DFT results

compound; method; remark; Δ_rE for separately adsorbed species [eV]
CCCC* dissociation to 2 C2* on Mo(321); RPBE//rev-vdW-DF2; not checked against measurements; -1.10
reaction RuCp2* + H* → Ru(Cp)* + CpH* on Ru(10-15); optB88-vdW//rev-vdW-DF2; this method puts whole depositions too far uphill; -1.35